| crystal | system | functional | remark | result |
|---|---|---|---|---|
| substitutional W impurity at a lattice site 4.6 Å beneath the (10-10) surface of Ru | - | RPBE on rescaled rev-vdW-DF2 geometries | the same calculation in rev-vdW-DF2 missed its lab check on pure metals | E_f(W_Ru) with respect to solid W and Ru -0.24 eV |
| H-covered Si(001)-(2×1) with rebonded SB step edges, apart from the reacting sites | reaction Si2H6(g) → SiH3* + SiH3* (dissociative adsorption) at two neighbouring rebonded atoms at a step's foot (bare Ge and bare Ge), 4.73 nm² cell | r²SCAN+rVV10 | - | zero-point vibrational energy (ZPVE) correction to the barrier height, measured from the adsorbed state 0.01 eV; change in the transition-state energy on including ZPE, versus separated reactants 0.01 eV; change in the pre-reaction adsorption energy on including ZPE 0.01 eV; zero-point vibrational energy (ZPVE) correction to the reaction energy of the product relative to the separated reactants 0.04 eV |
| gas-phase reaction Mo(cyclo[CH2CHCHCHCHCHCH])(CO)2 + SiF(OH)(OSiH3)2 → MoH(cyclo[CH2CHCHCHCHCHCH])(OSiF(OSiH3)2)(CO)2 | second reactant: a molecular model of a silanol beside a fluoride; surface modeled: silica | PW6B95-D3(BJ)//ωB97X-D3(BJ) | not checked against measurements; a species has a lower, rearranged form | Δ_rH(298 K) -83.8 kJ/mol |
| amorphous In-Ga-Zn-O (In:Ga:Zn = 4:1:1) | Ga atom (neighbours O at 1.83, 1.84 and 1.91 Å; H at 1.57 Å; nearest metal Ga at 2.98 Å; 1.57 Å from the defect) at an O vacancy holding one H (charge -1; as H on metal; the missing O was bonded to 2 In and 1 Ga; nearest metals In at 1.7 Å, In at 1.8 Å, In at 2.1 Å, In at 3.0 Å and In at 3.6 Å) | HSE06 ΔSCF on r²SCAN geometries | not checked against measurements; a learned potential made the glass; it may ionize in a larger cell; metals trap two of the electrons, and in HSE06 such forms are almost never as stable as charge +1; without the cell's charged background, about 0.2 eV higher per unit of positive charge | core-electron binding energy shift ΔCEBE of Ga 2p from the Ga mean in the defect-free film -0.27 eV |
| low-density non-crystalline InGaZnO4 (mass density 5.53 g/cm³) | O atom (bonded to 2 Ga and 1 Zn; to 1 In, 1 Ga and 1 Zn without the defect; 2.17 Å from the defect) at an O vacancy (charge +2; the missing O was bonded to 1 Ga and 2 Zn; nearest metals Zn at 2.2 Å, Ga at 2.3 Å, Zn at 2.5 Å, Zn at 3.1 Å and Ga at 3.7 Å) | r²SCAN | not checked against measurements; a learned potential made the glass; without the cell's charged background, about 0.2 eV higher per unit of positive charge; with the core hole its sign may differ | O 1s BE shift (initial state only) vs. mean O BE of the defect-free film 0.61 eV; O 1s binding energy shift in the initial-state approximation, relative to the same atom without the defect 1.08 eV |
| one Ru atom on free-standing monolayer 1T-PtS2 with one S vacancy in the upper face | where it lands from below | r²SCAN+rVV10 | this method missed its lab check | atom height above the monolayer mid-plane -2.40 Å |
| 3-atom Al nucleus on a Ta(110) substrate | lowest form found, unreacted with the surface | r²SCAN+rVV10 | this method missed its lab check | E_b = [n E_adatom/slab − E_cluster/slab − (n − 1) E_slab]/n 0.24 eV; binding energy of one atom to the rest of the adsorbed cluster, relative to an isolated adatom (positive if bound) 0.38 eV; formation energy per atom relative to the bulk metal -0.47 eV; E_b/n relative to isolated gas-phase atoms (positive = bound) 4.21 eV |
| Ta(C2H4)(CH3)3Cl* → Ta(CH3)3Cl* + C2H4* on Al-terminated Al3Ta(110) | - | r²SCAN+rVV10//rev-vdW-DF2 | this method puts whole depositions too far uphill | energy change of the surface reaction, each species adsorbed on its own -0.39 eV |
| clean NiSi(010) surface (indexed in Pnma with b as the shortest axis) | N atom (bonded to 2 Si and 2 Ni of the surface) of reacted NO (split into N (on Ni and Si) and O (on Si)), coverage 0.89 per nm² | r²SCAN ΔSCF on r²SCAN+rVV10 geometries | not checked against measurements; the thin slab distorts; the surface is metastable, as it has a lower form; other products may be lower | shift in N 1s core ionisation energy (binding energy plus adsorbate-free surface work function) relative to nitrogen attached to 3 H in NH3 gas -4.25 eV; initial-state N 1s binding energy shift (vs. N bound to 3 H in gaseous NH3, work function of the adsorbate-free surface added) 1.12 eV; N 1s binding-energy shift due to final-state effects, relative to nitrogen bonded to 3 hydrogen atoms in gaseous NH3, after adding the work function of the surface without adsorbates -5.37 eV |
| polar dissociation of an isolated PdOBr molecule to PdO⁺ and Br⁻ by electron impact | - | CCSD(T)//ωB97X-D3(BJ) | not checked against measurements | thermodynamic energy threshold E_thr at 0 K 8.16 eV |
| interstitial H in amorphous In-Ga oxide (In:Ga = 2:1) | 180-atom sample no. 4, Fermi level at the conduction band minimum, against ½H2 | HSE06 (relaxed in HSE06) | a learned potential made the glass; the activation energy is too high, to judge by measurements | sum of the lowest formation energy and the long-range migration barrier, charge +1 0.11 eV |
| gaseous AlMe(O2CH)⁻ | singlet, rearranged, anion of: (formato)(methyl)aluminium | ωB97X-D3(BJ) | - | Al partial atomic charge (Hirshfeld) -0.08 e |